DFT results

[HSE] MgScS2 (space group R-3m), (11-20) surface, 9.0 Å film (remark: doubtful: it includes the strain energy of another functional's geometry): surface energy = 0.97 J/m2
[r2SCAN+D3(BJ)] hexagonal delafossite YCuO₂ (112̄0) surface, 7.0 Å film (remark: doubtful: it includes the strain energy of another functional's geometry): surface energy = 1.25 J/m2
[HISS] V₃Ag₂ (1 1 0) surface (space group I4/mmm), 4.2 Å film (remark: doubtful: it includes the strain energy of another functional's geometry): surface energy = 1.59 J/m2
[GGA-PBEsol] V₃Ru₂Fe₂ (0001) surface (space group R3̄m), 5.9 Å film (remark: doubtful): surface energy = 3.06 J/m2